1. polar dissociation of an isolated MoCl2Br2 molecule to MoCl2Br⁺ and Br⁻ by electron impact: PBE0-D3(BJ)//ωB97X-D3(BJ) (remark: not checked against measurements) 0 K thermochemical threshold energy 8.46 eV
2. C2 adsorbed on Ru(10-15): rev-vdW-DF2 net charge of the adsorbed species by Bader analysis -0.92 e, work function change upon adsorption at one adsorbate per 1.35 nm² 0.11 eV, highest unscaled harmonic adsorbate frequency ω_max 1299 cm^-1